compound & symmetry & functional & result \\
\hline
Tl2AsBi & I-42d & SevenNet-0 (machine-learned potential) & shear modulus (Hill average) 3.21 GPa; Young's modulus (Hill average) 9.29 GPa; elastic constant C11 36.94 GPa; elastic constant C12 36.15 GPa; elastic constant C13 25.63 GPa; elastic constant C33 33.01 GPa \\
LiScPb2O6 & R3 & PBEsol & volume 13 Å³/atom \\